β-Si3N4(0001) terminated with 6.0 NH2 and 6.0 NH groups per nm², reaction N-Si(SiCl3)(NH2)2* + NH3 → N-Si(NH2)3* + SiHCl3 (co-reactant's ligand exchange; following N-H* + Si2Cl6 → N-Si(SiCl3)Cl2* + HCl and then N-Si(SiCl3)Cl2* + NH3 → N-Si(SiCl3)Cl(NH2)* + HCl and then N-Si(SiCl3)Cl(NH2)* + NH3 → N-Si(SiCl3)(NH2)2* + HCl; the grafted Si is bonded to one NH of the surface; SiCl3 = trichlorosilyl), simulation cell of area 1.50 nm² by r2SCAN+rVV10 → equilibrium length of the product's newly created Si-N bond 1.71 Å